First-principles data

| compound | symmetry | case | functional | remark | result |
|---|---|---|---|---|---|
| Cr₅Al | P4/mmm | (110)-oriented surface, 6.1-Å-thick slab | GGA-PBEsol | doubtful | DOS near E_F (about ±0.2 eV) 1.128 states/eV per atom; spin polarization near the Fermi level 11.08 %; highest spin moment of any atom 1.771 Bohr magnetons |
| L21 ThAu₂In | - | - | r2SCAN meta-GGA | doubtful | DOS near E_F (about ±0.2 eV) 0.416 states/eV per atom; average electron speed at the Fermi level 8.861 10⁵ m/s |
| Co₅Cu | P6̄m2 | (112̄0)-oriented surface, 6.2-Å-thick slab | GGA-PBEsol | - | DOS near E_F (about ±0.2 eV) 0.953 states/eV per atom; spin polarization near the Fermi level -70.78 %; highest spin moment of any atom 1.926 Bohr magnetons |
| Nb₂CrRu | P4/mmm | (110)-oriented surface, 4.4-Å-thick slab | WC | - | DOS near E_F (about ±0.2 eV) 1.145 states/eV per atom; spin polarization near the Fermi level -17.86 %; highest spin moment of any atom 1.956 Bohr magnetons |
| NbWMo | - | (110) film, about 8 Å thick ({10-10} on the underlying hexagonal axes) | DFT-LDA | - | DOS near E_F (about ±0.2 eV) 0.919 states/eV per atom |
| Ca₃PdZn₈ | C2/m | (100)-oriented surface, 13.1-Å-thick slab | r2SCAN meta-GGA | - | DOS near E_F (about ±0.2 eV) 0.399 states/eV per atom |
| Co₄Pd | R3̄m | (112̄0)-oriented surface, 8.9-Å-thick slab | HSEsol | doubtful: the cells may be in different spin or electronic states, so their differences needn't come from the stated change | DOS near E_F (about ±0.2 eV) 0.252 states/eV per atom; spin polarization near the Fermi level -12.53 %; highest spin moment of any atom 2.346 Bohr magnetons |
| Pd₂Au₂Bi | - | thin film exposing the (100) face, with a thickness of about 14 Å, orientation given in the ordered crystal's own axes | HSE12 | - | DOS near E_F (about ±0.2 eV) 0.333 states/eV per atom |
| FeZn | P4/mmm | (110)-oriented surface, 8.9-Å-thick slab | r2SCAN meta-GGA | - | DOS near E_F (about ±0.2 eV) 0.607 states/eV per atom; spin polarization near the Fermi level -44.24 %; highest spin moment of any atom 2.973 Bohr magnetons |
| Hf2ZrIrN | Cmcm | (110) surface, 6.2 Å film | r2SCAN+rVV10+SOC | doubtful | DOS near E_F (about ±0.2 eV) 0.430 states/eV per atom |
| BaCa₆ | R3̄ | (101̄0)-oriented surface, 9.5-Å-thick slab | MS-PBEl | - | DOS near E_F (about ±0.2 eV) 1.512 states/eV per atom |
| Hf₅Co₄Pd | P4/mmm | - | HSE06 hybrid DFT | - | DOS near E_F (about ±0.2 eV) 0.371 states/eV per atom; spin polarization near the Fermi level 35.20 %; highest spin moment of any atom 1.731 Bohr magnetons |
| In4GaTe3Se2 | R-3m | - | WC | doubtful | DOS near E_F (about ±0.2 eV) 0.468 states/eV per atom |
| MgIrP | Pnma | (100)-oriented surface, 6.4-Å-thick slab | MGGAC | - | DOS near E_F (about ±0.2 eV) 0.471 states/eV per atom |
| TiNbSe | P4/nmm | sheet, 1 layer | MS-B86bl | - | DOS near E_F (about ±0.2 eV) 0.606 states/eV per atom |
| CrRh₂ | - | thin film exposing the (001) face, thickness ~11 Å, V replacing the outermost Cr atoms | HSE06 hybrid DFT | - | DOS near E_F (about ±0.2 eV) 0.491 states/eV per atom |
| ScHf₄N₄ | I4/m | (001)-oriented surface, 6.7-Å-thick slab | BLYP | - | DOS near E_F (about ±0.2 eV) 0.445 states/eV per atom |
| Pt₂Pd₂Ni₅ | C2/m | (100)-oriented surface, 5.2-Å-thick slab | GGA-PBEsol | - | DOS near E_F (about ±0.2 eV) 1.668 states/eV per atom; spin polarization near the Fermi level -51.84 %; highest spin moment of any atom 0.837 Bohr magnetons |
| Zr₂O | - | thin film exposing the (010) face, thickness ≈ 8 Å | r2SCAN meta-GGA | - | DOS near E_F (about ±0.2 eV) 1.078 states/eV per atom |
| Pd₃Au | I4/mmm | (100)-oriented surface, 5.9-Å-thick slab | v2-sregTM | - | DOS near E_F (about ±0.2 eV) 1.750 states/eV per atom |
| Ba₂MgSn₆ | P3̄m1 | (101̄0)-oriented surface, 18.0-Å-thick slab | r2SCAN+rVV10+SOC | doubtful | DOS near E_F (about ±0.2 eV) 0.289 states/eV per atom |
| Sc₂VC₂ | C2/c | (010)-oriented surface, 19.3-Å-thick slab | r2SCAN meta-GGA | - | DOS near E_F (about ±0.2 eV) 0.595 states/eV per atom |
| VMo₄ | R3̄m | (0001)-oriented surface, 13.4-Å-thick slab | r2SCAN+SOC | - | DOS near E_F (about ±0.2 eV) 0.817 states/eV per atom |
| HfRuPtSi2 | I-4m2 | (100) surface, 3.9 Å film | HSE06 hybrid DFT | doubtful | DOS near E_F (about ±0.2 eV) 0.279 states/eV per atom |